Simulation summary

thermal ALD of Ni₂Al₃ on Al-terminated Ni₂Al₃(101̄1) using NiCl₂, Al(CH₃)₂Cl and H₂ in sequence, doses: 10 Pa for 2 s then 100 Pa for 10 s then 100 Pa for 10 s, with 5 s purges by a mean-field microkinetic model on rev-vdW-DF2 (worse than guessing on published processes) (remark: this model missed its lab check; growth may be false or begin too cold, as the functionals may put it too far downhill; growth from the precursor alone may be false; no growth of Ni2Al3, with solid C favoured; growth may be false, as a reactant would probably just condense) -> net growth per cycle (GPC) of Al at 100 °C 0.00 atoms/nm², net growth per cycle (GPC) of Ni at 100 °C 0.00 atoms/nm²